DFT results

compound & system & theory & remark & long-range migration barrier from the lowest-energy site, charge state +1 [eV] \\
\hline
interstitial hydrogen in amorphous indium tungsten oxide (In:W = 14:1) & sample average & DD-PBE0 & a learned potential made the glass; the activation energy is too high, to judge by measurements on In-Ga-Zn oxides & 1.32 \\
interstitial hydrogen in amorphous indium germanium oxide (In:Ge = 5:1) & sample average & HSE06 (relaxed in HSE06) & a learned potential made the glass; the activation energy is too high, to judge by measurements on In-Ga-Zn oxides & 1.19 \\
H interstitial in amorphous In-Ga-Sn-Zn-O with atomic ratio In:Ga:Sn:Zn = 2:1:1:2 & 145-atom supercell, sample 3 & HSE06 & a learned potential made the glass; the activation energy is too high, to judge by measurements on In-Ga-Zn oxides & 1.08 \\
interstitial hydrogen in amorphous indium hafnium oxide (In:Hf = 5:1) & 155-atom supercell, sample 3 & r2SCAN & a learned potential made the glass; the activation energy is too high, to judge by measurements on In-Ga-Zn oxides & 1.23 \\
interstitial hydrogen in amorphous indium tungsten oxide (In:W = 5:1) & 165-atom supercell, sample 6 & DD-PBE0 & a learned potential made the glass; the activation energy is too high, to judge by measurements on In-Ga-Zn oxides & 1.59 \\